## GaTaO3 in Pm-3m
HSE results
net spin moment: 0.00 μB/atom

## As2O10Sr5 in P4212, (101) slab
r²SCAN results
remark: may be polar
surface formation energy: 0.78 J/m²

## InS2Y in C2/m
r2SCAN+rVV10 results
G: 20 GPa
modulus of elasticity in tension: 52 GPa

## As33Ga38 in P31m
r2SCAN+rVV10 results
E_form: -0.34 eV/atom

## Co8Ir15Zn9 in P3m1
r²SCAN results
net spin moment: 0.66 μB/atom

## AlLiS3Zn in Cmc21
HSE results
theoretical E_g^dir: 3.99 eV

## BNbW2 in Cmcm, (151) slab
r²SCAN results
work function Φ: 3.99 eV

## Ca6CoLiO24Se8 in I-4
r2SCAN+U results
bulk modulus B_0: 46 GPa

## Hf3InNi4Sn3Ta in P-4m2
HSE results
theoretical E_gap: 0.46 eV

## CsFO2Te in P21/c
r2SCAN+rVV10 results
theoretical density: 4.82 g cm⁻³
ΔE vs. competing phases: 4 meV atom⁻¹
cohesive energy: 3.82 eV/atom

## B5Be2C5 in P21/m
r²SCAN results
highest magnetic moment on any atom: 0.17 μB
magnetization: 0.00 T
magnitude of the spin polarisation of the Fermi-level density of states: 0.00 %
ferromagnetic stabilization energy relative to the lowest competing magnetic order: -9 meV per magnetic atom

## Ca2O8Zr3 in P-1, (02-1) slab
r²SCAN results
surface formation energy: 1.01 J/m²

## HfKO4Rb in P-1, treated as non-magnetic
r²SCAN results
theoretical density: 5.04 g cm⁻³
cohesive energy: 5.09 eV/atom

## BCsP4Si3 in Pbcm, (010) slab
band alignment in G0W0 (on r2SCAN's bands) results
E_vac − E_VBM at the G0W0 level: 2.43 eV
electron affinity χ of the lowest-energy surface from G_0W_0: 0.14 eV

## N12Pb4Sr11W3 in R3
r2SCAN+rVV10 results
average volume per atom: 21.9 Å3/atom

## Pt3ScY4 in I4/mcm
r²SCAN results
G: 14 GPa
modulus of elasticity in tension: 40 GPa

## W4ReAlSi4 in P4/nmm
r²SCAN results
E_form: -0.26 eV/atom

## Co6F14Pb in R-3
r2SCAN+U results
theoretical density: 5.78 g cm⁻³
ΔE vs. competing phases: 89 meV atom⁻¹

## BiCs5HfO3 in Cmc21
r2SCAN+rVV10 results
remark: with most of the surface rearranged
area-weighted mean surface energy from the Wulff construction: 0.23 J/m²
relative area of the most exposed facet family in the Wulff construction: 61 %
flatness of the equilibrium crystal shape: 1.16
elongation of the Wulff shape: 1.73
equilibrium crystal shape (ECS) sphericity Ψ: 0.85
formation energy of a 5 nm nanoparticle: -1.670 eV/atom

## Zr2N in I41/amd
GGA-PBEsol results
bulk modulus B_0: 171 GPa

## Li2SiN2 in I-42d
r²SCAN results
E_form: -1.12 eV/atom

## Ba25O32Ra7 in Pm-3m
DFT-LDA results
average volume per atom: 20.5 Å3/atom

## N5ReTi4 in I4/m
r²SCAN results
remark: the magnetic order is undecided
net spin moment: 0.01 μB/atom

## O4SiTh in I41/a, (001) slab
r²SCAN results
surface formation energy: 1.08 J/m²